DFT results

gaseous Ge2H6, name: digermane by PBE0-D3(BJ)//ωB97X-D3(BJ) -> ionisation energy (vertical) 10.22 eV
gaseous ZnFI, name: fluoroiodozinc by B2GP-PLYP-D3(BJ)//ωB97X-D3(BJ) -> ionisation energy (vertical) 10.21 eV
gaseous Ni(OH)2, name: dihydroxonickel by CCSD(T)//ωB97X-D3(BJ) (remark: not checked against measurements) -> ionisation energy (vertical) 10.71 eV, adiabatic ionisation energy 10.38 eV, EA_vert 1.56 eV, electron affinity (adiabatic) 1.76 eV, vertical detachment energy (VDE) of the anion 2.00 eV
gaseous Co(MeCp), name: (methylcyclopentadienyl)cobalt by PBE0-D3(BJ)//ωB97X-D3(BJ) -> ionisation energy (vertical) 6.45 eV, adiabatic ionisation energy 6.43 eV
gaseous SiHEt2, name: diethylhydridosilicon by PBE0-D3(BJ)//ωB97X-D3(BJ) (remark: not checked against measurements) -> ionisation energy (vertical) 7.51 eV, adiabatic ionisation energy 6.52 eV, EA_vert 0.35 eV, vertical detachment energy (VDE) of the anion 1.40 eV
gaseous SH(OiPr), name: hydrido(isopropoxo)sulfur by ωB97M-V//ωB97X-D3(BJ) (remark: not checked against measurements) -> ionisation energy (vertical) 9.32 eV, electron affinity (adiabatic) 0.25 eV
gaseous Mo(CO)4(PF3), name: tetracarbonyl(trifluorophosphine)molybdenum by r2SCAN-D4//ωB97X-D3(BJ) (remark: not checked against measurements) -> ionisation energy (vertical) 8.73 eV, adiabatic ionisation energy 8.46 eV, EA_vert 1.95 eV, electron affinity (adiabatic) 2.27 eV, vertical detachment energy (VDE) of the anion 2.50 eV
gaseous IrMe(CO), name: carbonyl(methyl)iridium by PBE0-D3(BJ)//ωB97X-D3(BJ) (remark: not checked against measurements) -> ionisation energy (vertical) 7.97 eV, adiabatic ionisation energy 7.93 eV, EA_vert 0.83 eV, vertical detachment energy (VDE) of the anion 2.58 eV
gaseous CaCl2, name: calcium dichloride by CCSD(T)//ωB97X-D3(BJ) (remark: not checked against measurements) -> ionisation energy (vertical) 10.99 eV, adiabatic ionisation energy 9.85 eV, EA_vert 0.82 eV, electron affinity (adiabatic) 1.06 eV, vertical detachment energy (VDE) of the anion 1.33 eV
gaseous TeMe(CF3), name: methyl(trifluoromethyl)tellurium by r2SCAN-D4//ωB97X-D3(BJ) (remark: not checked against measurements) -> ionisation energy (vertical) 8.61 eV, adiabatic ionisation energy 8.47 eV, electron affinity (adiabatic) 0.59 eV, vertical detachment energy (VDE) of the anion 1.61 eV
gaseous GeClI3, name: chlorotriiodogermane by CCSD(T)//ωB97X-D3(BJ) -> ionisation energy (vertical) 9.58 eV
gaseous MoH2Cl2, name: dichlorodihydridomolybdenum by r2SCAN-D4//ωB97X-D3(BJ) (remark: not checked against measurements) -> ionisation energy (vertical) 8.89 eV, EA_vert 1.69 eV, electron affinity (adiabatic) 2.28 eV, vertical detachment energy (VDE) of the anion 2.73 eV
gaseous SiH2(SiMe3), name: dihydrido(trimethylsilyl)silicon by r2SCAN-D4//ωB97X-D3(BJ) (remark: not checked against measurements) -> ionisation energy (vertical) 7.85 eV, EA_vert 0.82 eV, electron affinity (adiabatic) 1.44 eV, vertical detachment energy (VDE) of the anion 2.05 eV
gaseous SnCl2(OiPr), name: dichloro(isopropoxo)tin by ωB97M-V//ωB97X-D3(BJ) (remark: not checked against measurements) -> ionisation energy (vertical) 9.07 eV, EA_vert 2.93 eV, electron affinity (adiabatic) 3.85 eV, vertical detachment energy (VDE) of the anion 4.46 eV
gaseous GeH2Br, name: bromogermyl radical by B2GP-PLYP-D3(BJ)//ωB97X-D3(BJ) (remark: not checked against measurements) -> ionisation energy (vertical) 8.74 eV, adiabatic ionisation energy 7.81 eV, EA_vert 1.54 eV, electron affinity (adiabatic) 2.34 eV, vertical detachment energy (VDE) of the anion 2.95 eV
gaseous Hf(NH2)4, name: tetraamidohafnium by ωB97M-V//ωB97X-D3(BJ) (remark: not checked against measurements) -> ionisation energy (vertical) 9.04 eV, adiabatic ionisation energy 8.31 eV
gaseous AuH, name: gold monohydride by PBE0-D3(BJ)//ωB97X-D3(BJ) (remark: not checked against measurements) -> ionisation energy (vertical) 10.07 eV, adiabatic ionisation energy 10.07 eV, EA_vert 0.70 eV, electron affinity (adiabatic) 0.76 eV, vertical detachment energy (VDE) of the anion 0.83 eV
gaseous TaOCl3, name: trichlorooxotantalum by CCSD(T)//ωB97X-D3(BJ) (remark: not checked against measurements) -> ionisation energy (vertical) 12.09 eV, adiabatic ionisation energy 11.57 eV, EA_vert 1.12 eV, electron affinity (adiabatic) 1.56 eV, vertical detachment energy (VDE) of the anion 2.10 eV
gaseous AlH(SiH3), name: hydrido(silyl)aluminium by B2GP-PLYP-D3(BJ)//ωB97X-D3(BJ) (remark: not checked against measurements) -> ionisation energy (vertical) 7.38 eV, adiabatic ionisation energy 6.55 eV, EA_vert 0.88 eV, electron affinity (adiabatic) 1.37 eV, vertical detachment energy (VDE) of the anion 1.78 eV
gaseous Ga(NHMe)3, name: tris(methylamido)gallium by PBE0-D3(BJ)//ωB97X-D3(BJ) -> ionisation energy (vertical) 7.79 eV
gaseous SnBrI3, name: bromotriiodotin by PBE0-D3(BJ)//ωB97X-D3(BJ) (remark: not checked against measurements) -> ionisation energy (vertical) 9.33 eV, adiabatic ionisation energy 9.14 eV, electron affinity (adiabatic) 2.82 eV
gaseous WF5, name: tungsten pentafluoride by r2SCAN-D4//ωB97X-D3(BJ) (remark: not checked against measurements) -> ionisation energy (vertical) 9.14 eV, adiabatic ionisation energy 8.70 eV, EA_vert 1.27 eV, electron affinity (adiabatic) 2.13 eV, vertical detachment energy (VDE) of the anion 2.83 eV
gaseous Ti(NMe2), name: (dimethylamido)titanium by B2GP-PLYP-D3(BJ)//ωB97X-D3(BJ) (remark: not checked against measurements; a ground state's spin is unsure) -> ionisation energy (vertical) 6.00 eV, EA_vert 0.61 eV, electron affinity (adiabatic) 0.68 eV
gaseous Co(CO)2(NO)(NCMe), name: (acetonitrile)dicarbonyl(nitrosyl)cobalt by r2SCAN-D4//ωB97X-D3(BJ) (remark: not checked against measurements) -> ionisation energy (vertical) 7.36 eV, adiabatic ionisation energy 7.24 eV